GGA-PBEsol gives Co8 Ta1 Ti3 in R3m, rhombohedral an average DOS within approximately ±0.4 eV of the Fermi level of 1.400 states/eV per atom, a spin polarization around the Fermi energy of -3.87 % and a highest spin moment of any atom of 0.163 μB.

HISS gives a N dopant on a S site (N_{S}) in S1 Sb3 Sc5 in P-31m, trigonal (1 out of 6) an average DOS within approximately ±0.4 eV of the Fermi level of 0.507 states/eV per atom.

GGA-PBEsol predicts that ZrS (zirconium monosulfide) in P4/nmm, tetragonal has an average DOS within approximately ±0.4 eV of the Fermi level of 0.591 states/eV per atom.

r2SCAN meta-GGA predicts that LaScPd2 in P4/mmm has an average DOS within approximately ±0.4 eV of the Fermi level of 0.806 states/eV per atom.

r2SCAN meta-GGA predicts that a neutral Ni interstitial in NiCo2Te4 in I41/amd (28-atom cell) has an average DOS within approximately ±0.4 eV of the Fermi level of 0.398 states/eV per atom.

GGA-PBEsol gives a Ti dopant on a Nb site (Ti_{Nb}) in ordered Ta0.75Nb0.25Mo in P4/mmm, tetragonal (1 out of 4) an average DOS within approximately ±0.4 eV of the Fermi level of 0.753 states/eV per atom.

HSE06 hybrid DFT predicts that a neutral missing Fe atom (V_{Fe}) (site 2 of 3) in B6 Fe5 Ni1 in Amm2, orthorhombic (36-atom host supercell) has an average DOS within approximately ±0.4 eV of the Fermi level of 0.245 states/eV per atom, a spin polarization around the Fermi energy of -26.84 %, a net spin magnetic moment per cell of 28.65 μB and a highest spin moment of any atom of 2.398 μB.

HSE06 hybrid DFT gives a neutral N vacancy (next to 3 Hf and 3 Zr) in HfZrMoN3 in P63mc (48-atom cell) an average DOS within approximately ±0.4 eV of the Fermi level of 0.422 states/eV per atom.

OFR2 gives N2 Ta1 Y1 in R-3m, rhombohedral an average DOS within approximately ±0.4 eV of the Fermi level of 0.333 states/eV per atom.

HSE06 hybrid DFT gives Ca3 N1 in P63/mcm, hexagonal an average DOS within approximately ±0.4 eV of the Fermi level of 0.393 states/eV per atom.

HSE06 hybrid DFT predicts that S substituting for P (next to 2 Pd and 2 Si) in PdSi2P3 in Imm2 (1 in 15) (remark: doubtful: the average over energy may be far from the value at the Fermi level itself, and can even change the other way) has an average DOS within approximately ±0.4 eV of the Fermi level of 0.071 states/eV per atom.

GGA-PBEsol gives a neutral Rh-on-Pd antisite (next to 6 Pd and 6 Rh) in Rh2Pd7 in P-31m (27-atom cell) an average DOS within approximately ±0.4 eV of the Fermi level of 1.708 states/eV per atom.

r2SCAN+SOC gives Ag1 Au2 Mg2 Sc2 Zn1 in P-4m2, tetragonal an average DOS within approximately ±0.4 eV of the Fermi level of 0.487 states/eV per atom.

DFT-LDA predicts that C1 Si4 in Imm2, orthorhombic has an average DOS within approximately ±0.4 eV of the Fermi level of 0.072 states/eV per atom.

r2SCAN meta-GGA predicts that a Mg dopant on a W site (Mg_{W}) in Pt2 W1 in Immm, orthorhombic (1 out of 9) has an average DOS within approximately ±0.4 eV of the Fermi level of 0.493 states/eV per atom.

optB88-vdW predicts that La substituting for Hf in Hf4Co7Ge6 in Im-3m (1 in 8) has an average DOS within approximately ±0.4 eV of the Fermi level of 0.517 states/eV per atom.

r2SCAN meta-GGA gives Al1 Co2 Ni3 Ta1 Ti1 in Pmm2, orthorhombic an average DOS within approximately ±0.4 eV of the Fermi level of 0.584 states/eV per atom.

HSE12s predicts that Mo2 Nb1 Ti1 in F-43m, cubic has an average DOS within approximately ±0.4 eV of the Fermi level of 0.968 states/eV per atom.

r2SCAN+rVV10 predicts that Au1 Nb7 in P4/mmm, tetragonal has an average DOS within approximately ±0.4 eV of the Fermi level of 0.838 states/eV per atom.

r2SCAN meta-GGA gives a neutral Sb antisite on the Zn site (Sb_{Zn}) in Au2 Ca3 Sb4 Zn2 in P-3m1, trigonal (44-atom host supercell) an average DOS within approximately ±0.4 eV of the Fermi level of 0.145 states/eV per atom.

AM05 gives a S dopant on a P site (S_{P}) in B1 indium phosphide (1 out of 16) an average DOS within approximately ±0.4 eV of the Fermi level of 0.482 states/eV per atom.

WC gives a neutral Ge antisite on the Sn site (Ge_{Sn}) (site 1 of 2) in C7 Ge1 Si6 Sn2 in Cm, monoclinic (32-atom host supercell) an average DOS within approximately ±0.4 eV of the Fermi level of 0.073 states/eV per atom.

v2-sregTM gives S substituting for B (site 2 of 2) in TaNb2AlB8 in P6/mmm (1 in 32) an average DOS within approximately ±0.4 eV of the Fermi level of 0.290 states/eV per atom.

HSE06 hybrid DFT predicts that neutral C in an interstitial position (C_{i}) in Bi1 Sc2 Te1 in R3m, rhombohedral (28-atom host supercell) has an average DOS within approximately ±0.4 eV of the Fermi level of 0.389 states/eV per atom.

HSE06 hybrid DFT gives a Ba dopant on a Sr site (Ba_{Sr}) in As2 La1 Pd2 Sr1 in P-3m1, trigonal (1 out of 4) an average DOS within approximately ±0.4 eV of the Fermi level of 0.228 states/eV per atom.

r2SCAN meta-GGA predicts that a neutral Pd-on-In antisite (8-fold site) in MgPd4In3 in I4/mmm (32-atom cell) has an average DOS within approximately ±0.4 eV of the Fermi level of 0.350 states/eV per atom.

r2SCAN meta-GGA predicts that Al1 Mo1 Nb1 Ti1 in P4mm, tetragonal has an average DOS within approximately ±0.4 eV of the Fermi level of 0.528 states/eV per atom.

BEEF-vdW gives a neutral missing C atom (V_{C}) (site 2 of 4) in C6 Hf1 Ta5 in P4/mmm, tetragonal (48-atom host supercell) an average DOS within approximately ±0.4 eV of the Fermi level of 0.310 states/eV per atom.

GGA-PBEsol gives neutral N in an interstitial position (N_{i}) in Au1 Ca2 Pt1 in Fm-3m, cubic (32-atom host supercell) an average DOS within approximately ±0.4 eV of the Fermi level of 0.408 states/eV per atom.

r2SCAN meta-GGA predicts that neutral H in an interstitial position (H_{i}) in Pt9 Sc1 Ti2 in P4/mmm, tetragonal (24-atom host supercell) has an average DOS within approximately ±0.4 eV of the Fermi level of 0.315 states/eV per atom.

GGA-PBEsol gives S5 Sc5 Se1 in C2/m, monoclinic an average DOS within approximately ±0.4 eV of the Fermi level of 0.373 states/eV per atom, a Voigt–Reuss–Hill shear modulus of 56.43 GPa, a Hill Young's modulus E_H of 139.3 GPa, a polycrystalline Poisson's ratio ν (Hill average) of 0.234, a polycrystalline P-wave velocity of 6.619 km s⁻¹ and a shear sound speed (polycrystalline) of 3.900 km s⁻¹.

r2SCAN meta-GGA gives Pb substituting for In in Zr2InN in P63/mmc (1 in 8) an average DOS within approximately ±0.4 eV of the Fermi level of 0.396 states/eV per atom.